Compound; Symmetry; Case; Method; Remark; E_f [eV]
MoGeSi; No. 107; neutral Ge antisite on the Si site (GeSi), 27-atom cell, from the pure elements; PBE; -; 0.51
InGa2AlO6; R3; neutral Ga-on-In antisite, 40-atom cell, from the pure elements; PBEsol+D3; doubtful: it includes the strain energy of another functional's geometry; -0.79
Ba2SrTi3O9; No. 38; neutral vacant Ti site (VTi) (site 1 of 3), 30-atom cell, from the pure elements; PBEsol; -; 14.88
ordered Al0.5In0.5GaS3; No. 146; neutral native In interstitial (In(i)), 30-atom cell, from the pure elements; PBEsol+D3; doubtful: it includes the strain energy of another functional's geometry; 1.92
YScAl2N4; R-3m; neutral Al vacancy, 32-atom cell, from the pure elements; MACE-MPA-0 (machine-learned potential); -; 6.03
Hf2ZrTiN4; P2/m; neutral Ti vacancy, 32-atom cell, from the pure elements; r2SCAN; doubtful: it includes the strain energy of another functional's geometry; 1.85
ordered Hf0.5Ti0.5N; No. 187; neutral vacant N site (VN), 36-atom cell, from the pure elements; PBEsol; -; 3.35
manganous sulfide (MnS); No. 166; neutral vacant S site (VS), 28-atom cell, Mn-rich; PW91; doubtful: it includes the strain energy of another functional's geometry; 1.67
ordered PbS0.5Se0.5; No. 47; neutral Se antisite on the S site (SeS), under +0.75% of biaxial strain in the (100) plane ({110} on the underlying cubic axes), 32-atom cell, from the pure elements; MACE-MPA-0 (machine-learned potential); -; -0.08
zirconium pentatelluride (ZrTe5); -; neutral vacant Te site (VTe) (next to 4 Te and 2 Zr) in a sheet, 36-atom cell, Zr-rich; PBE; doubtful; 1.03
ZnGeN2; R-3m; neutral Ge-on-Zn antisite, 28-atom cell, from the pure elements; PBE; -; 1.21
lead(II) titanate (PbTiO3); No. 99; neutral vacant Pb site (VPb), 30-atom cell, from the pure elements; PBE; doubtful: it includes the strain energy of another functional's geometry; 3.63
Sr2ZrSnO6; No. 87; neutral Zr antisite on the Sr site (ZrSr), 30-atom cell, from the pure elements; PBE; -; 4.35
anhydrous beryllium sulfate (BeSO4); No. 82; neutral vacant Be site (VBe), 30-atom cell, from the pure elements; PBEsol; doubtful: it includes the strain energy of another functional's geometry; 8.72
ordered HfSn0.5Si0.5O4; No. 119; neutral Sn antisite on the Hf site (SnHf) (4-fold site), 48-atom cell, from the pure elements; r2SCAN; doubtful: it includes the strain energy of another functional's geometry; 6.29
LuReNiAl; F-43m; neutral Ni-on-Lu antisite, 32-atom cell, from the pure elements; PBEsol; -; -0.38
GeSi7; R3; neutral Ge-on-Si antisite (site 2 of 3), 32-atom cell, Ge-rich; LDA; doubtful: it includes the strain energy of another functional's geometry; 0.20
GaAlGeO5; No. 7; neutral vacant Al site (VAl) (5-fold site), 32-atom cell, from the pure elements; PET-OMat-S (machine-learned potential); -; 12.35
ordered Si0.5Ge0.125Sn0.375; No. 8; neutral vacant Si site (VSi) (site 2 of 3), 32-atom cell, from the pure elements; SevenNet-0 (machine-learned potential); -; 0.96
ordered Cd0.4Hg0.2Zn0.4S; No. 160; neutral O at an interstitial site (O(i)), 30-atom cell, from the pure elements; r²SCAN+rVV10; doubtful: it includes the strain energy of another functional's geometry; -0.12
TiTa2Ge2Si4; No. 5; neutral vacant Ta site (VTa), 27-atom cell, from the pure elements; PBEsol; doubtful: it includes the strain energy of another functional's geometry; 3.64
Na3AgIn2; No. 227; neutral Na antisite on the In site (NaIn), 24-atom cell, from the pure elements; PBE; doubtful: it includes the strain energy of another functional's geometry; 0.54
HfZrTiN3; No. 156; neutral Ti antisite on the Hf site (TiHf), 24-atom cell, from the pure elements; PET-OMat-S (machine-learned potential); -; 0.23
rock-salt MgSe; Fm-3m; neutral Cu interstitial, 54-atom cell, Se-rich; r2SCAN; -; 2.51